Simulation summary

formula & symmetry & theory & result \\
\hline
SrGeIrO6 & P-31c & DFT (r2SCAN) & first-neighbor distance r(Ge–O) 1.90 Å; first-neighbor distance r(Ir–O) 1.93 Å; first-neighbor distance r(Sr–O) 2.52 Å \\
PdPt5Cu6 & P2/m & DFT (r2SCAN) & mean atomic volume 13.4 Å^3/atom \\
Mg6PdAu & I4/mmm & DFT (r2SCAN) & Re(ε) at 633 nm -22; Im(ε) at 633 nm 16 \\
TmAlB4 & Pbam & DFT (r2SCAN) & Tm 5d partial density of states at the Fermi level per eV per Tm atom 0.27; Al 3p partial density of states at the Fermi level per eV per Al atom 0.045; B 2p partial density of states at the Fermi level per eV per B atom 0.080 \\
tetragonal CsPb2Cl5 & I4/mcm & r²SCAN shifted to the HSE06 gap+SOC & photon energy hν at the 1 per micron onset of direct absorption 4.19 eV; calculated absorption onset energy minus bandgap 0.16 eV; photon energy hν at the 10 per micron onset of direct absorption 4.24 eV; direct-transition absorption coefficient α(589 nm) 0.00 per μm; limiting efficiency of a 0.5-micrometre-thick solar cell based on the direct absorption spectrum 0.0 % \\
rhombohedral GdCr3(BO3)4 & - & r²SCAN+U & average electron effective mass 4.00 m_0 \\
HgAu2F8 & P4/mcc & r²SCAN shifted to the HSE06 gap & n(0) 1.71; electronic part of the relative permittivity (εel) 2.94; refractive index at 589 nm 1.75; birefringence in the long-wavelength limit 0.103; Δn at 589 nm 0.113; Abbe number 31 \\
BaPdSb & I4_1md & r²SCAN+rVV10 & ε2^inter(0.5 eV) 25; ε2^inter(0.75 eV) 19; ε2^inter(1 eV) 14; ε2^inter(1.25 eV) 11; ε2^inter(1.5 eV) 11; ε2^inter(2 eV) 7.8 \\
CoIrZnGe & F-43m & DFT (r2SCAN) & volume-normalized absorption cross section of a small nanosphere in water (400–700 nm) 18 μm²/μm³; volume-normalized absorption cross section of a small nanosphere in water (700–1350 nm) 5.1 μm²/μm³ \\
MnIr5 & Cm & DFT (r2SCAN) & mean Mn Bader volume 9.4 Å3; mean Ir Bader volume 15.0 Å3 \\
CaNbO3 & R-3c & DFT (r2SCAN) & formation energy -3.04 eV/atom \\
Y4FeGe8 & Pmm2 & DFT (r2SCAN) & mean atomic volume 20.5 Å^3/atom \\
Cu2AsS3 & Cc & hybrid DFT (HSE06) & calculated VBM–CBM gap 0.00 eV \\
Hf2ZrNiPd3As4 & Pm & DFT (r2SCAN) & magnitude of CQ(Ni) 4.99 MHz; max. NQR freq. (Ni) 2.50 MHz \\
IrAl6Si2 & P-62m & DFT (r2SCAN) & reflectance (λ = 450 nm) 67 %; reflectance (λ = 550 nm) 63 %; reflectance (λ = 633 nm) 59 %; reflectance (λ = 650 nm) 58 % \\
Sc3GaAl & Cmcm & DFT (r2SCAN) & magnetization M 0.27 μB per atom \\
Ga2Te2Se & Cc & r²SCAN+rVV10 & mean atoms-in-molecules (AIM) charge on Ga 0.80 e; mean atoms-in-molecules (AIM) charge on Te -0.44 e; mean atoms-in-molecules (AIM) charge on Se -0.73 e \\
LiPrO2 & P2_1/c & DFT (r2SCAN) & average electron effective mass 1.40 m_0 \\
SmNiGa2 & Cmmm & DFT (r2SCAN) & plasma frequency ωp 4.69 eV; √⟨v_F²⟩ 5.49 ×10⁵ m/s; ρ0λ product 12.6 ×10⁻¹⁶ Ω m²; lowest Drude plasma frequency 2.34 eV; largest principal plasma frequency 5.70 eV; figure of merit ρλ along the optimal transport axis 8.35 ×10⁻¹⁶ Ω m² \\
CsB9H14 & P-1 & r²SCAN shifted to the HSE06 gap & photon energy hν at the 1 per micron onset of direct absorption 4.74 eV; calculated absorption onset energy minus bandgap 0.02 eV; photon energy hν at the 10 per micron onset of direct absorption 4.77 eV; direct-transition absorption coefficient α(589 nm) 0.00 per μm; limiting efficiency of a 0.5-micrometre-thick solar cell based on the direct absorption spectrum 0.0 % \\
Ni3Cu3Zn2B & P-62m & DFT (r2SCAN) & elastic tensor component C11 236 GPa; elastic tensor component C12 142 GPa; elastic tensor component C13 137 GPa; elastic tensor component C33 202 GPa; elastic tensor component C44 85.4 GPa \\
LiAcVN3 & Cmcm & r²SCAN+SOC & SOC-induced valence-band spin splitting 0.00 meV; valence-band linear Rashba/Dresselhaus spin-splitting coefficient 0.00 eV Å; CB spin splitting 0.00 meV; spin-splitting parameter α of the conduction band 0.00 eV Å \\
MgPd4Ga3 & R3 & DFT (r2SCAN) & first-neighbor distance r(Pd–Ga) 2.56 Å; first-neighbor distance r(Mg–Pd) 2.66 Å \\
VSeI & I-4m2 & DFT (r2SCAN) & Weiss temperature θW 809 K \\